DFT results

SnMnAg2Te4 [I-42m, #121], (001) slab / DFT (r2SCAN) / adsorption energy E_ads of H at the r2SCAN level: 0.72 eV
SnNi2Gd [Fm-3m, #225], (110) slab, slab: large / DFT (r2SCAN) / adsorption energy E_ads of H at the r2SCAN level: -0.828 eV
Zr2Cd3 [I4/mmm], (001) surface, slab: large / DFT (r2SCAN) / adsorption energy E_ads of H at the r2SCAN level: 0.13 eV / adsorption energy of OH calculated with the r²SCAN functional: -0.142 eV / ΔE(H*) − ΔE(OH*) computed with r2SCAN: 0.27 eV
μ-Fe7Nb6 [R-3m, #166], (0001) slab / DFT (r2SCAN) / adsorption energy E_ads of H at the r2SCAN level: -0.94 eV / adsorption energy of OH calculated with the r²SCAN functional: -1.95 eV / ΔE(H*) − ΔE(OH*) computed with r2SCAN: 1.01 eV
MoSrO3 [Pnma, #62], (010) slab / DFT (r2SCAN) / adsorption energy E_ads of H at the r2SCAN level: -0.25 eV / adsorption energy of CH3 calculated with the r²SCAN functional: 0.17 eV / ΔE(H*) − ΔE(CH3*) computed with r2SCAN: -0.42 eV
WRu2Si [P4/mmm, #123], (110) slab, slab: large / DFT (r2SCAN) / adsorption energy E_ads of H at the r2SCAN level: -0.45 eV
Sn3Pd5 [Cmmm, #65], (221) slab, slab: large / DFT (r2SCAN) / adsorption energy E_ads of H at the r2SCAN level: -0.37 eV / adsorption energy E_ads of S at the r2SCAN level: -0.83 eV / r2SCAN adsorption energy of H relative to that of S: 0.46 eV
Ti3Se4 [P63/m, #176], (30-31) slab, slab: large / DFT (r2SCAN) / adsorption energy E_ads of H at the r2SCAN level: -0.40 eV / adsorption energy E_ads of N at the r2SCAN level: -0.89 eV / r2SCAN adsorption energy of H relative to that of N: 0.494 eV
V11Ge8 [Pnma, #62], (100) slab / DFT (r2SCAN) / adsorption energy E_ads of H at the r2SCAN level: -0.94 eV / adsorption energy E_ads of Cl at the r2SCAN level: -1.98 eV / r2SCAN adsorption energy of H relative to that of Cl: 1.05 eV